Computed values

formula, space group, method, result
BiMgO3, Pnma, r2SCAN, imaginary part of the interband dielectric function at 3 eV 4.0; imaginary part of the interband dielectric function at 5 eV 2.9
Pd₂AuAl₂, "Cmc2₁, orthorhombic", r2SCAN, imaginary part of the interband dielectric function at 0.5 eV 69; imaginary part of the interband dielectric function at 0.75 eV 53; imaginary part of the interband dielectric function at 1 eV 36; imaginary part of the interband dielectric function at 1.25 eV 18; imaginary part of the interband dielectric function at 1.5 eV 14; imaginary part of the interband dielectric function at 2 eV 10
CrIr₃, "P6₃/mmc, hexagonal", r2SCAN, imaginary part of the interband dielectric function at 3 eV 32; imaginary part of the interband dielectric function at 5 eV 9.3
Mg₃Pd₁₂Zn, "P4/mmm, tetragonal", r2SCAN, imaginary part of the interband dielectric function at 0.5 eV 84; imaginary part of the interband dielectric function at 0.75 eV 52; imaginary part of the interband dielectric function at 1 eV 24; imaginary part of the interband dielectric function at 1.25 eV 17; imaginary part of the interband dielectric function at 1.5 eV 17; imaginary part of the interband dielectric function at 2 eV 17
YCuGa₃, "I4mm, tetragonal", r2SCAN, imaginary part of the interband dielectric function at 3 eV 20; imaginary part of the interband dielectric function at 5 eV 7.8
Y₂Mg₅, "Ibam, orthorhombic", r2SCAN, imaginary part of the interband dielectric function at 3 eV 8.0; imaginary part of the interband dielectric function at 5 eV 3.4
CaPtCuGa₂, "I4̄m2, tetragonal", r2SCAN, imaginary part of the interband dielectric function at 0.5 eV 86; imaginary part of the interband dielectric function at 0.75 eV 50; imaginary part of the interband dielectric function at 1 eV 30; imaginary part of the interband dielectric function at 1.25 eV 20; imaginary part of the interband dielectric function at 1.5 eV 14; imaginary part of the interband dielectric function at 2 eV 7.9
CeNdN₂, "R3̄m, rhombohedral", r2SCAN, imaginary part of the interband dielectric function at 3 eV 5.4; imaginary part of the interband dielectric function at 5 eV 3.4
MgPd₆Au₅, "Cmmm, orthorhombic", r2SCAN, imaginary part of the interband dielectric function at 3 eV 9.8; imaginary part of the interband dielectric function at 5 eV 4.6
Mg₆Ag₅Al, "Immm, orthorhombic", r2SCAN, imaginary part of the interband dielectric function at 3 eV 4.9; imaginary part of the interband dielectric function at 5 eV 1.9
Hf₂ZrN₂, "R3̄m, rhombohedral", r2SCAN, imaginary part of the interband dielectric function at 3 eV 8.8; imaginary part of the interband dielectric function at 5 eV 5.1
Ti₂TaGe, "P4/mmm, tetragonal", r2SCAN, imaginary part of the interband dielectric function at 3 eV 16; imaginary part of the interband dielectric function at 5 eV 10